DFT results

CdHgZn3S5 (R3m) was studied in rev-vdW-DF2+U, where its computed Eg equals 0.9 eV. Within hybrid DFT (HSE06), K2TiTeO6 (Fm-3m) is found to have a computed lowest direct band-gap energy E_dir of 3.118 eV and a median optical transition energy E_med of 9.383 eV. cesium zinc arsenide (CsZnAs) (P6_3/mmc) was studied in vdW-DF-cx, where its Debye characteristic temperature from elastic data equals 227.7 K. Within hybrid DFT (HSE06), intermetallic AgZrZnSn (Pmmm) (lattice fixed to that of MgZrZnSn) is found to have a computed Eg of 0.0 eV. Within LAK, Nb2CSb MAX phase is found to have a near-Fermi-level density of states (DOS, window half-width ≈ 0.2 eV) of 0.526 states/eV per atom. VPt (P4/mmm) (+2% uniaxial strain along [001], other dimensions held) was studied in optB88-vdW, where its near-Fermi-level density of states (DOS, window half-width ≈ 0.2 eV) equals 0.757 states/eV per atom, its ⟨vF⟩ equals 4.409 10⁵ m/s, its strain energy Es equals 7.243 meV/atom and its axial stress under uniaxial loading (tensile positive) equals 7.754 GPa. Within DFT (r2SCAN), intermetallic PdAlSn (F-43m) is found to have a computed Eg of 0.0 eV. Within hybrid DFT (HSE06), GeSb2Se2Te2 (R-3m) is found to have a volume per atom of 27 A^3/atom. Ga4N3As (P3m1) was studied in DFT (PBEsol), where its volume per atom equals 14 A^3/atom. intermetallic Y2AuPd (Fm-3m) was studied in PET-MAD-S 1.6 (machine-learned potential), where its bulk modulus B0 equals 82 GPa. Within PET-OMat-S (machine-learned potential), MgHgZn2Te4 (P3m1) is found to have a single-crystal elastic constant C44 of 13.77 GPa, a νH of 0.310, a longitudinal sound speed in the polycrystalline material of 3.258 km s⁻¹, a transverse sound velocity vt of the polycrystalline aggregate of 1.710 km s⁻¹ and a Debye characteristic temperature from elastic data of 178.3 K. Within hybrid DFT (HSE06), AuMg4 (I4/mmm) (remark: doubtful: it relaxed to a cell whose proportions differ from the given one's by over 8%) is found to have a wavenumber of the lowest-lying optical phonon at the Brillouin zone centre (negative if imaginary) of 81.30 cm-1. zinc silicon nitride (I-42d) (under biaxial strain of +2% in the (110) plane) was studied in PET-OMat-S (machine-learned potential), where its volume per atom equals 11 A^3/atom. Within PET-MAD-S 1.6+D3(BJ) (machine-learned potential), GaBP2 (R3m) (remark: without LO-TO splitting) is found to have a maximum zone-center phonon frequency (no LO-TO splitting) of 724 cm-1. Within DFT (r2SCAN), NaC2Se2 (C2/m) (remark: doubtful) is found to have a CBM effective mass of 1.84 m_e. Within HISS, intermetallic Ca2PdZn2 (Immm) (remark: without LO-TO splitting) is found to have a maximum zone-center phonon frequency (no LO-TO splitting) of 234 cm-1. Within MACE-MPA-0 (machine-learned potential), Pb2Ba2As2O (I4/mmm) is found to have a wavenumber of the lowest-lying optical phonon at the Brillouin zone centre (negative if imaginary) of -66.01 cm-1. Hf2Mo (I4/mmm) was studied in DFT (PBEsol), where its wavenumber of the lowest-lying optical phonon at the Brillouin zone centre (negative if imaginary) equals 86.55 cm-1. Within DFT (r2SCAN), A15 tungsten (uniaxial strain ε = +1% along [110]) is found to have a near-Fermi-level density of states (DOS, window half-width ≈ 0.2 eV) of 0.288 states/eV per atom, a strain energy Es of 1.635 meV/atom and an axial stress under uniaxial loading (tensile positive) of 3.210 GPa. Within PET-MAD-S 1.6 (machine-learned potential), TiGe2 (P6222) is found to have a wavenumber of the lowest-lying optical phonon at the Brillouin zone centre (negative if imaginary) of 97.82 cm-1. SrPtSb-type PtBaAs was studied in rSCAN, where its near-Fermi-level density of states (DOS, window half-width ≈ 0.2 eV) equals 0.626 states/eV per atom and its ⟨vF⟩ equals 4.646 10⁵ m/s. Within PBEsol+DMFT, intermetallic NbRh (Cmmm) is found to have a computed Eg of 0.0 eV. Experimentally, NbRh (L1_0, P4/mmm) has a band gap of 0 eV (a metal, no gap). Within DFT (r2SCAN), ordered Hf0.5Ti0.5PtW (Imm2) (lattice fixed to that of HfTiNi2W2) (remark: without LO-TO splitting) is found to have a maximum zone-center phonon frequency (no LO-TO splitting) of 328 cm-1. Within SOGGA, LiHfPdGa (F-43m) is found to have a bulk modulus B0 of 135 GPa. CoZnSn2O6 (R3) was studied in DFT (r2SCAN), where its volume per atom equals 11 A^3/atom. magnesium cadmium mercury sulfide (Mg2CdHg4S7) (R3m) was studied in DFT (PBEsol), where its wavenumber of the lowest-lying optical phonon at the Brillouin zone centre (negative if imaginary) equals 16.94 cm-1. Within r2SCAN+rVV10, barium vanadium oxide (Ba2VO4) (I4/mmm) is found to have a volume per atom of 15 A^3/atom. RaCd2Bi2 (P-3m1) was studied in HISS, where its near-Fermi-level density of states (DOS, window half-width ≈ 0.2 eV) equals 0.028 states/eV per atom. intermetallic Y2NiMg (P4/mmm) (lattice fixed to that of Y2NiZn) was studied in DFT (PBEsol), where its 300 K lattice-scattering resistivity in the basal plane equals 23.33 μΩ·cm, its electron-phonon coupling constant λ equals 0.361 and its 300 K electron mean free path equals 5.478 nm. VNa3S3Se (R3m) (lattice fixed to that of Ag3VS3Se) was studied in r2SCAN+SOC, where its computed Eg equals 1.9 eV. Within HSEsol, Lu4SnC2Bi (P-6m2) is found to have a computed Eg of 0.0 eV. thallium indium selenide (TlInSe) (P2_1/m) was studied in DFT (PBEsol), where its lattice parameter a equals 3.916 angstrom, its unit cell dimension b equals 5.307 angstrom, its c equals 8.828 angstrom, its mass density equals 7.398 g cm⁻³, its nearest-neighbor distance averaged over all atoms equals 2.875 angstrom and its average distance d_avg from Tl to the 14 nearest atoms equals 3.721 angstrom.